DFT results

HSE06 on r2SCAN geometries gives an O atom (bonded to 2 In and 1 Zn; 2.81 Å from the defect) at an O vacancy (charge 0; the missing O was bonded to 3 In and 1 Zn; nearest metals In at 1.7 Å, Zn at 1.9 Å, In at 2.5 Å, In at 2.6 Å and In at 3.2 Å) in amorphous In-Ga-Zn oxide (In:Ga:Zn = 2:1:3) (remark: such values missed their lab check; a learned potential made the glass; includes a lasting rearrangement of the glass) an electric quadrupole coupling constant C_Q of the O-17 nucleus of 5.92 MHz. HSE06 on r2SCAN+rVV10 geometries predicts that polar orthorhombic (Pca21) Hf0.5Zr0.5O2 with Tb on 18.8% of the cation sites and compensating vacancies on 4.69% of the O sites (stress-free, one quasi-random Hf13Zr13Tb6O61 cell, lowest unconstrained path found for polarization reversal in 32 formula units) (remark: not checked against measurements; the polar phase is strongly distorted; a more distorted form of the stress-free polar phase is lower) has a polarization reversal barrier of 63.7 meV per formula unit. r2SCAN+rVV10//rev-vdW-DF2 gives H2O* dissociation to OH* + H* on CO/Ru(0001) with 9.8 CO species/nm² (lateral cell area: 1.02 nm²) (remark: the same calculation in rev-vdW-DF2 missed its lab check on clean surfaces' barriers; any barrier to entering the layer is left out) a transition-state energy relative to the gas-phase reactant of 0.24 eV. B2GP-PLYP-D3(BJ)//ωB97X-D3(BJ) predicts that the gas-phase dissociative ionization e⁻ + Mg(EtCp)(OH) → Mg(EtCp)⁺ + OH + 2 e⁻ (remark: not checked against measurements) has an Eth (thermochemical, 0 K) of 11.09 eV. r2SCAN predicts that a Ga atom (bonded to 4 O; 3.71 Å from the defect) at an O vacancy holding one H (charge +1; as H on metal; the missing O was bonded to 1 In, 1 Ga and 1 Zn; nearest metals Ga at 1.9 Å, Zn at 1.9 Å, In at 2.2 Å, Ga at 3.5 Å and Ga at 3.5 Å) in amorphous InGaZnO4 (cooled at 3 K/ps) (remark: not checked against measurements; a learned potential made the glass; without the cell's charged background, about 0.2 eV higher per unit of positive charge; with the core hole its sign may differ) has a Ga 1s BE shift (initial state only) vs. mean Ga BE of the defect-free film of 0.28 eV and an initial-state ΔBE(Ga 1s) vs. the same atom without the defect of 0.10 eV. r2SCAN+rVV10 predicts that an In atom (in C2H6In; bonded to 2 C, and to 2 O of the surface) of the adsorbed product of the step O-H* + InMe3 → O-InMe2* + CH4 on hydroxylated bixbyite In2O3(111), with 3.4 bridging OH per nm² (coverage 0.56 per nm²) (remark: the product may have lower forms) has a shortest In-C bond distance of 2.14 angstrom, a maximum bond distance r_max(In–C) of 2.17 angstrom, a shortest In(adsorbate)–O(surface) bond length of 2.15 angstrom, a maximum In–O bond distance to the substrate of 2.20 angstrom and a height h above the top non-H atom of the adsorbate-free slab of 1.6 angstrom. r2SCAN+rVV10//rev-vdW-DF2 gives conversion of the ring species cyclo[CCCHCHCHCH]* to cyclo[CCCCHCHCH]* with release of H* onto Rh(100) (remark: the same calculation in rev-vdW-DF2 missed its lab check) an activation energy from the adsorbed reactant of 1.66 eV. r2SCAN gives a Ga antisite on the P site (GaP) in GaP (net magnetization 3 μB (q = +1), 2 μB (q = 0)) (remark: the spin is unsure; a lower electronic state was found; such values missed their lab check) a reorganization energy in charge state +1, from the optimized geometry of charge state 0 of 0.23 eV, a S (q = +1, from the q = 0 geometry) of 12, an effective phonon energy ħΩ in charge state +1, along the +1/0 configuration coordinate of 19 meV, a reorganization energy in charge state 0, from the optimized geometry of charge state +1 of 0.27 eV, a S (q = 0, from the q = +1 geometry) of 12 and an effective phonon energy ħΩ in charge state 0, along the +1/0 configuration coordinate of 22 meV. ωB97X-D3(BJ) gives the vapor-phase conversion of TaH2(CH3O)3 and SiH4 into TaH3(CH3O)2 and SiH3OCH3 by exchange of ligands a length of the first reactant's tantalum–oxygen bond undergoing reaction of 1.88 angstrom, a Ta-O Mayer BO (reacting bond, reactant 1) of 1.15, a first reactant's Hirshfeld charge on tantalum of 0.70 e, a length of the reacting Si–H bond in the second reactant of 1.48 angstrom, a MBO(Si–H) for the reacting bond in the second reactant of 0.96 and a q(Si) (Hirshfeld, second reactant) of 0.29 e. transition-state theory with Eckart tunneling on ωB97M-V//ωB97X-D3(BJ) predicts that SiCl2(OCH3)2 + CH3OH → SiCl(OCH3)3 + HCl (gas-phase protonolysis) (remark: this method missed its lab check on rates; part of the path wasn't followed, so the barrier may be higher) has a log₁₀ reaction probability per collision (100 °C, high-pressure limit) of -14.0, a log₁₀ reaction probability per collision (200 °C, high-pressure limit) of -12.3, a log₁₀ reaction probability per collision (300 °C, high-pressure limit) of -11.1 and a log₁₀ reaction probability per collision (400 °C, high-pressure limit) of -10.2. r2SCAN+rVV10 on rev-vdW-DF2 geometries predicts that an ordered monolayer of the carboxylic acid C3H6O2 (R-COOH → RCOO* + H*, R = ethyl, H* on a surface anion) on bare wurtzite ZnO(10-10) (3.98 molecules per nm², 2 per cell) (remark: not checked against measurements) has a monolayer formation energy per molecule from the uncoated substrate and the vapor (negative values favorable) of -2.38 eV. PBEsol+SOC + Landauer transport predicts that the W-doped Σ3 (111)[1-10] coherent twin grain boundary of fcc Ir (solute in place of Ir, solute density per area 5.21 nm⁻²) (remark: the same calculation in r2SCAN missed its lab check on pure metals' clean boundaries; may not be converged) has a ΔRA relative to the clean boundary of 0.315 fΩ m², an area-specific resistance of 0.452 fΩ m², a mean electron reflection probability of 45.1 % and a Landauer conductance per unit area of 0.9973 ×10¹⁵ S/m².